Crystal & Case & Functional & Remark & Ground-state q$_{Bader}$(Zn) [e] & Zn Bader charge (core-hole state, incl. hole charge) [e] \\
\hline
bare wurtzite ZnO(10-10) & surface Zn atom (bonded to 3 O, and to Br of the adsorbate; level with the adsorbate-free surface's top heavy atom; Zn-O 1.94 to 2.08 Å, Zn-adsorbate Br 2.43 Å) beside reacted HBr (split into Br (on Zn) and H (on O)), coverage 0.75 per nm² & r2SCAN on r2SCAN+rVV10 geometries & other products may be lower & 1.23 & 1.77 \\